Calculations on Inᵢ in IGZO [P2/m, monoclinic] (Ga and Zn ordered in rows, charge +3, on the In site with 6 O at 2.17 to 2.23 Å, atom: Zn with 4 O at 1.92 to 2.03 Å, 1 Zn at 2.36 Å and 1 In at 2.90 Å, part of the defect) with HSE06 ΔSCF on r2SCAN geometries (remark: such values missed their lab check, which had only other elements) yield a Zn 2p binding energy shift with respect to the pristine bulk of 1.62 eV.
With r2SCAN ΔSCF, we obtain for a Zn atom (with a share of the trapped electrons; neighbours O at 1.95, 1.99 and 2.17 Å; nearest metal Zn at 2.49 Å; 1.84 Å from the defect) at an O vacancy (charge 0; the missing O was bonded to 4 Zn; nearest metals Zn at 1.5 Å, Zn at 1.5 Å, Zn at 1.8 Å, Ga at 2.9 Å and Zn at 3.0 Å) in amorphous Ga-Zn oxide (Ga:Zn = 1:2) (remark: not checked against measurements; a learned potential made the glass) a ΔE_B(Zn 2p) with respect to the pristine-film Zn average of -0.34 eV.
With LAK ΔSCF on r2SCAN geometries, we obtain for a Zn atom (with a share of the trapped electrons; neighbours O at 1.95, 2.04 and 2.11 Å; nearest metal Zn at 2.48 Å; 1.89 Å from the defect) at an O vacancy holding one H (charge -1; as H on metal; the missing O was bonded to 1 In and 3 Zn; nearest metals Zn at 1.9 Å, Zn at 2.0 Å, Zn at 2.1 Å, In at 2.1 Å and Zn at 3.0 Å) in amorphous indium-zinc oxide (1:3 In:Zn) (remark: not checked against measurements; a learned potential made the glass; it may ionize in a larger cell; metals trap two of the electrons, and in HSE06 such forms are almost never as stable as charge +1; without the cell's charged background, about 0.2 eV higher per unit of positive charge) a ΔE_B(Zn 2p) with respect to the pristine-film Zn average of -0.12 eV.
Calculations on a Zn atom (neighbours O at 1.81, 1.90 and 1.90 Å; nearest metal Zn at 2.92 Å; 2.35 Å from the defect) at an O vacancy (charge +2; the missing O was bonded to 1 Ga and 3 Zn; nearest metals Zn at 2.0 Å, Zn at 2.3 Å, Zn at 2.5 Å, Ga at 3.2 Å and Ga at 3.2 Å) in amorphous Ga-Zn oxide (Ga:Zn = 1:1) with HSE06 ΔSCF on r2SCAN geometries (remark: not checked against measurements; a learned potential made the glass; includes a lasting rearrangement of the glass; without the cell's charged background, about 0.2 eV higher per unit of positive charge) yield a ΔE_B(Zn 2p) with respect to the pristine-film Zn average of 0.89 eV.